DD-PBE0 on HSE06 geometries gives the (Cl_O–Y_Zr) defect complex in monoclinic zirconia (charge +1, spin 1/2, on the O site with 3 Zr at a mean 2.09 Å, about C1 symmetry, nucleus: Zr with 6 O at 2.02 to 2.30 Å and 1 Cl at 2.47 Å, 2.3 Å from the atom with the most spin) (remark: this charge is never the stable one; the isotropic part lacks core polarization) an axial ⁹¹Zr hyperfine coupling b (A∥ = a + 2b) of -0.39 MHz.